Crystal & Space group & Case & Theory & Result \\
\hline
Mo$_2$S$_6$W & - & Cr-for-W substitution (CrW) in a sheet, 1/4 substitution & r2SCAN & ionization energy 6.1 eV \\
AgCl$_3$Na$_2$ & I4/mmm & - & PET-MAD-S 1.6 (machine-learned potential) & shear modulus (Hill average) 14.55 GPa; Young's modulus (Hill average) 38.31 GPa; elastic constant C11 52.12 GPa; elastic constant C12 30.67 GPa; elastic constant C13 20.28 GPa; elastic constant C33 66.12 GPa \\
ilmenite-type zinc metagermanate & R$\bar{3}$ & Hf-for-Zn substitution (HfZn), 1/8 substitution & PBEsol & calculated widest gap near the Fermi level 1.709 eV; calculated gap between filled and empty levels 0.931 eV \\
GdMnGe2O7 & Cmme & Se substituting for O (next to 2 Ge), 1 in 28 & HSE06 & calculated gap between filled and empty levels 1.948 eV; net spin moment of the cell 44 μB; largest spin moment on one atom 6.931 μB \\